Calculated properties

Measurements on NTi (Fm-3m) find a band gap of 0 eV (rock-salt (B1), a metal, no gap). We ran PBEsol+SOC on NTi and found that its calculated bandgap energy is 0.00 eV.